Calculated properties

Calculations on cubic Ca4Po3Te (space group No. 221) with revTPSS yield a mixing enthalpy with respect to Fm-3m CaPo and Fm-3m CaTe of 3.909 meV/atom.